CsAu2PS4 (I222)
functional: r2SCAN+rVV10
CBM effective mass: 0.65 m₀

KCa2TcN4 (Pmn21)
functional: r2SCAN shifted to the HSE06 gap
refractive index in the long-wavelength limit: 2.28
ε∞: 5.20
real part of the complex refractive index at 589 nm: 2.43
birefringence in the long-wavelength limit: 0.044
birefringence value (Δn) at λ = 589 nm: 0.057
Abbe number: 11

C8H5F6NO4S2 (Fdd2)
functional: r2SCAN+rVV10
average Bader volume of C: 8.8 Å³
average Bader volume of H: 6.2 Å³
average Bader volume of O: 18.1 Å³
average Bader volume of N: 11.4 Å³
average Bader volume of S: 5.7 Å³
average Bader volume of F: 14.8 Å³

Hf2IrCu (P21/m)
functional: r2SCAN
average Bader volume of Hf: 13.9 Å³
average Bader volume of Ir: 25.5 Å³
average Bader volume of Cu: 16.7 Å³

CoIrPd (Pmmn)
functional: HSE06
computed bandgap energy: 0.00 eV

Pd8GeP2 (C2/m)
functional: r2SCAN
spectral width of the indefinite-permittivity range: 0.00 eV
average imaginary part of the interband relative permittivity (800–2500 nm): 29

YHI2 (R3m)
functional: HSE06
computed bandgap energy: 3.62 eV

Rb2AgPuBr6 (P21/c)
functional: r2SCAN+U
average volume per atom: 35.0 Å3/atom

Zr3Al3Si2 (P-62m)
functional: r2SCAN
Zr 4d orbital occupancy per atom: 3.3
band center ε_4d − EF of occupied Zr states: -2.35 eV
Al 3p orbital occupancy per atom: 2.2
band center ε_3p − EF of occupied Al states: -3.49 eV
Si 3p orbital occupancy per atom: 3.0
band center ε_3p − EF of occupied Si states: -3.65 eV

YPtGe (P-6m2)
functional: r2SCAN
g(EF): 0.48 per eV per atom

(NH4)(N3) (Pmna)
functional: r2SCAN+rVV10
splitting of the top two valence bands: 0.00 eV

CsC4O3N2H4I (P-1)
functional: r2SCAN
elastic tensor component C44: 10.5 GPa
elastic tensor component C55: 3.0 GPa
elastic tensor component C66: 4.2 GPa
elastic tensor component C14: -0.1 GPa
elastic tensor component C15: -0.8 GPa
elastic tensor component C16: 1.2 GPa

Na2CeTiCl8 (P2/m)
functional: r2SCAN+U+rVV10 shifted to the HSE06 gap
refractive index in the long-wavelength limit: 1.70
ε∞: 2.89
real part of the complex refractive index at 589 nm: 1.73
birefringence in the long-wavelength limit: 0.092
birefringence value (Δn) at λ = 589 nm: 0.101
Abbe number: 39

Lu3Ru2Hg (P4/mmm)
functional: r2SCAN
CIELAB lightness L*: 73
CIELAB a*: 1
b*: 4
C*ab: 4

Cu3Ag (P4/mmm)
functional: r2SCAN
bulk modulus B: 142 GPa

C28H28Br2Cd2N4O10 (P-1)
functional: r2SCAN+rVV10 shifted to the HSE06 gap
refractive index in the long-wavelength limit: 1.71
ε∞: 2.92
real part of the complex refractive index at 589 nm: 1.75
birefringence in the long-wavelength limit: 0.317
birefringence value (Δn) at λ = 589 nm: 0.350
Abbe number: 27

Cs3Rb2NaBr6 (C2/m)
functional: r2SCAN+rVV10
Vzz(Rb): 2.26 ×10²¹ V/m²
electric field gradient asymmetry η at the rubidium nucleus: 0.13
magnitude of e²qQ/h at the Rb site: 7.29 MHz
position of the highest-frequency peak in the rubidium NQR spectrum: 3.65 MHz
Vzz(Na): 0.129 ×10²¹ V/m²
electric field gradient asymmetry η at the sodium nucleus: 0.55

Ho2Ni12P7 (P-6)
functional: r2SCAN
Ho 5d orbital occupancy per atom: 2.5
band center ε_5d − EF of occupied Ho states: -3.74 eV
Ni 3d orbital occupancy per atom: 8.8
band center ε_3d − EF of occupied Ni states: -2.48 eV
P 3p orbital occupancy per atom: 3.8
band center ε_3p − EF of occupied P states: -5.42 eV

Dy2SiO4Se (Pbcm)
functional: r2SCAN shifted to the HSE06 gap
a-axis refractive index at 589 nm: 2.25
refractive index nb at 589 nm: 2.25
index of refraction for c-polarized light (589 nm): 2.22

Cs2KCeF6 (Fm-3m)
functional: r2SCAN+U
average volume per atom: 22.5 Å3/atom

Fe2VGa (P4/mmm)
functional: r2SCAN
avg. Bader charge (Fe): -0.43 e
avg. Bader charge (V): 0.93 e
avg. Bader charge (Ga): -0.06 e

La5Co2Te (I4/mcm)
functional: r2SCAN
calculated density: 6.95 g/cc

Mg2OsH6 (Fm-3m)
functional: r2SCAN
splitting of the top two valence bands: 0.00 eV

BaLaCuTeS2 (Cmcm)
functional: r2SCAN+rVV10
a-axis electron effective mass: 0.40 m₀
c-axis electron effective mass: 0.95 m₀
electron mass parallel to the b-axis: 1.7 m₀

Bi3O4F (C2/c)
functional: r2SCAN
computed bandgap energy: 2.96 eV

Zr3AsP2 (P63/mmc)
functional: r2SCAN
CIELAB lightness L*: 75
CIELAB a*: 4
b*: 13
C*ab: 13

Nb2CrRu (P4/mmm)
functional: r2SCAN
g(EF): 0.34 per eV per atom

Zr2PdSb (P21/m)
functional: r2SCAN
avg. Bader charge (Zr): 1.51 e
avg. Bader charge (Pd): -1.70 e
avg. Bader charge (Sb): -1.32 e

Ca4Nb2O9 (P21/c)
functional: r2SCAN
E_f: -3.23 eV per atom

Ti2TaPt3 (Imma)
functional: r2SCAN
ρλ along the worst axis: 13.3 ×10⁻¹⁶ Ω m²
current spin polarization: 9 %

Pd8As2S (C2/m)
functional: r2SCAN
Pd 4d projected DOS at the Fermi level (states/eV per Pd atom): 0.38
As 4s projected DOS at the Fermi level (states/eV per As atom): 0.11
As 4p projected DOS at the Fermi level (states/eV per As atom): 0.40
S 3p projected DOS at the Fermi level (states/eV per S atom): 0.71

Mn2FeAl (Imm2)
functional: r2SCAN
Vzz(Fe): -1.06 ×10²¹ V/m²
electric field gradient asymmetry η at the iron nucleus: 0.07
Vzz(Al): 0.50 ×10²¹ V/m²
electric field gradient asymmetry η at the aluminum nucleus: 0.33
magnitude of e²qQ/h at the Al site: 1.78 MHz
position of the highest-frequency peak in the aluminum NQR spectrum: 0.524 MHz